Simulation summary

| Crystal | Symmetry | System | Theory | Result | experiment |
|---|---|---|---|---|---|
| Sr3Au4Si4 | Immm | - | the Boltzmann equation for a metal (on r²SCAN's electron-phonon coupling, with PBEsol's spin-orbit correction) | r2SCAN electron mean free path at 300 K, including any spin-orbit correction 4.4 nm; phonon-limited electrical resistivity at 300 K 46.43 μΩ-cm; r2SCAN resistivity of a square wire of width 8 nm at 300 K, including any spin-orbit correction 48.7 μΩ-cm; Drude relaxation time at 300 K (r2SCAN, with any spin-orbit correction) 7.5 fs; maximum-to-minimum directional resistivity ratio from r2SCAN with any spin-orbit coupling correction 1.88; lowest principal value of ρe-ph at 300 K from r2SCAN with any correction for spin-orbit interaction 34.84 μΩ-cm | - |
| GaGeO3 | C2/c | (100) surface | r2SCAN meta-GGA | surface energy 0.3 J/m² | - |
| NiAs-type ScTe | P63/mmc | - | r²SCAN+rVV10 | calculated density 5.66 g/cm^3; energy above the lowest-energy combination of other phases -16 meV atom⁻¹; cohesion energy 4.72 eV per atom; N(EF) 0.68 per eV per atom | density 5.65 g/cm³ (hexagonal, 298 K) |
| YMn2Si2 | I4/mmm | - | r²SCAN, with independent particles | extinction coefficient κ of the film at a wavelength of 193 nm 1.96; refractive index n of the film at 193 nm 2.11; layer thickness d (OD = 3, λ = 193 nm) 54 nm | - |
| MgZr5Ru6 | Immm | - | r2SCAN meta-GGA | calculated density 8.90 g/cm^3; energy above the lowest-energy combination of other phases -24 meV atom⁻¹; cohesion energy 6.31 eV per atom; N(EF) 0.33 per eV per atom | - |
| Ho3Cu4Ge4 | Immm | - | r2SCAN meta-GGA | unscreened plasma frequency ωp from the r²SCAN functional 3.26 eV; Drude relaxation time at 300 K 22.3 fs; temperature coefficient of resistivity (TCR) due to electron-phonon scattering at 300 K 0.356 % per K; electrical resistivity anisotropy ratio (max/min) 2.43; phonon contribution to the resistivity at T = 300 K along the best-conducting axis 13.78 μΩ-cm | - |
| MnPt5 | P4/mmm | - | r2SCAN meta-GGA | calculated density 18.91 g/cm^3; energy above the lowest-energy combination of other phases 10 meV atom⁻¹; cohesion energy 5.62 eV per atom; N(EF) 0.78 per eV per atom | - |
| TaMoN | P4/nmm | - | r2SCAN meta-GGA | proportion of the positive part of the thermal expansion coefficient α at 300 K cancelled by phonons with Grüneisen parameter γ < 0, from the r2SCAN functional 0.00 %; r2SCAN full-QHA average linear CTE at 300 K 5.4 ppm/K | - |
| (151)-oriented Sr7In3N2 surface | Cmmm | - | r2SCAN meta-GGA | surface energy 0.7 J/m² | - |
| (31-1)-oriented Zr2Nb2C3 surface | C2/m | - | r²SCAN+rVV10 | surface energy 2.3 J/m² | - |
| RbAgHfSe3 | P21/m | - | r²SCAN+rVV10 | net spin moment 0.0 Bohr magnetons per atom | - |
| ScTl | P4/mmm | - | r2SCAN meta-GGA | calculated density 9.03 g/cm^3; energy above the lowest-energy combination of other phases -23 meV atom⁻¹; cohesion energy 3.41 eV per atom; N(EF) 0.59 per eV per atom | - |